Simulation summary

Task: estimate the DFT (r2SCAN) result for CrTaTi (space group Amm2).
Answer: heat of formation 0.09 eV per atom